DFT results

Crystal	Symmetry	System	Theory	Surface energy [J/m2]
NaInS2(10-11)	#166	outermost layer a half layer of Na, subsurface S	r2SCAN meta-GGA	0.5
La5Co2(001)	#15	outermost layer Co, subsurface La	r2SCAN meta-GGA	0.9
YAsS	Pnma	(001) surface, ending in YAsS over YAsS	r2SCAN meta-GGA	1.0
SrCu2Ga5(103)	#71	outermost layer Cu, subsurface 2 Ga	r2SCAN meta-GGA	0.7
Eu2PI(10-14)	#166	outermost layer Eu, subsurface PI	r2SCAN+rVV10	0.6
orthorhombic lanthanum titanium trioxide(100)	#62	outermost layer 2 O, subsurface La	r2SCAN meta-GGA	1.2
ordered Ga0.25Al0.75N(110)	#31	outermost layer GaN, subsurface AlN	r2SCAN meta-GGA	2.4
Ba3MnN3(10-10)	#176	outermost layer Ba, subsurface N	r2SCAN meta-GGA	0.6
Ti2V3C4	C2/m	(101) surface, ending in V over Ti2VC4	r2SCAN meta-GGA	2.1
TaNi2TeSe(001)	#62	outermost layer TeSe, subsurface 2 Ni	r2SCAN+rVV10	0.2
distrontium rhodate (Sr2RhO4)	#139	(001) surface, outermost layer O, subsurface Sr	r2SCAN meta-GGA	0.8
Ba8AgN2(110)	#12	outermost layer Ba, subsurface Ba and N	r2SCAN+rVV10	0.3
magnesium orthosilicate (Mg2SiO4)	#164	(10-10) surface, outermost layer a half layer of Mg, subsurface 2 O	r2SCAN meta-GGA	1.8
Ruddlesden-Popper Ba4Zr3S10(001)	#139	outermost layer S, subsurface Ba	r2SCAN+rVV10	0.5
CrRu6Al5(100)	#65	outermost layer CrRu6Al5, subsurface CrRu6Al5	r2SCAN meta-GGA	2.5
V5Ge3(101)	#140	outermost layer V, subsurface Ge	r2SCAN meta-GGA	1.8